{"formula": "La2Ag2SiSn", "sg": "P3m1", "xc": "LDA", "DOS near EF (about ±0.2 eV) [states/eV per atom]": 0.268}
{"formula": "ReIr3", "sg": "P6_3/mmc", "xc": "TPSS", "remark": "doubtful", "DOS near EF (about ±0.2 eV) [states/eV per atom]": 0.816}